Within r2SCAN+SOC, intermetallic PdAuIn (R-3m) (remark: doubtful: it includes the strain energy of another functional's geometry) is found to have a formation enthalpy of -0.31 eV/atom.
A neutral silicon vacancy (V_Si) (next to 1 Fe, 6 Mn and 6 Si) in manganese iron silicide Mn3FeSi4 (R3) (32-atom supercell, elemental reference states) was studied in rSCAN (remark: doubtful: it includes the strain energy of another functional's geometry), where its ΔEf equals 1.92 eV.